Formula	Space group	Case	Functional	Remark	m_e* [m_0]
Cs3MoO3H3	#146	ε_[1-100] = +2%, uniaxial	DFT-r2SCAN	doubtful: the cell's symmetry or starting geometry may have kept it from a lower structure	1.14
C14H14N4O4	#2	pressure: 4 GPa	r2SCAN+D3(BJ)	doubtful	2.13
MgCdS2	#156	-	DFT (LDA)	-	0.18
C2Br6Se	#11	pressure: 3 GPa	r2SCAN+D3(BJ)	doubtful	1.04
Hf2ZrTiO8	C2/m	+0.5% biaxial strain in the (001) plane	GAM	doubtful	1.25
Cu2NbVO6	#146	ε_[0001] = -4.5%, uniaxial	DFT-r2SCAN	-	2.49
tetragonal SZO	-	-	DFT-HSE06	-	0.64
CdH2F4	#70	-	DFT (LDA)	-	0.48
LuTaSe4	#13	+1.8% [001]/[010] shear strain	DFT-r2SCAN	-	1.23
SrMnTeO6	#149	-	DFT-r2SCAN	-	1.05
NaGeBiTe3	P3m1	+2% uniaxial strain along [0001]	DFT-PBEsol	-	0.15
Mg2Cd3S2Te3	#160	constrained to the Mg2Zn3S2Te3 lattice	DFT-r2SCAN	-	0.21
3R-silver gallium oxide	-	ε_[0001] = +1.6%, uniaxial	DFT-r2SCAN	-	0.33
C10H18Br2N4S2Sn	P-1	-1.2% uniaxial strain along [010]	r2SCAN+D3(BJ)	doubtful: the cell's symmetry or starting geometry may have kept it from a lower structure	3.15
CsNa2SbSe4	#121	ε_[100] = +0.8%, uniaxial	DFT-r2SCAN	-	0.81
Zn2HgSe3	#1	constrained to the Zn2HgS3 lattice	DFT (LDA)	-	0.19